* CaRe2O8 (space group P4/nnc, no. 126): r2SCAN ion-clamped dielectric constant 2.63, min. optical phonon freq. (Γ point) 52 cm^-1, highest phonon frequency at Γ with the non-analytical term correction 1023 cm^-1